First-principles data

K(110) on Al-ended Nb2AlC(0001) (211 MAX structure) by r2SCAN+rVV10 -> ideal work of separation 0.800 J m-2, work of adhesion (capped at twice the metal surface energy) 0.265 J m-2, angle of contact 0 deg, interface distance d_int 3.05 Å
calcium oxide (100) (Fm-3m) covered by phosphorus pentoxide (100) (Pnma) by r2SCAN+rVV10 -> ideal work of separation 0.190 J m-2, smallest cross-interface atomic separation 2.57 Å, interface dipole potential -0.0560 eV